- CSi3 in No. 164: DFT-LDA calculated band gap 0.0 eV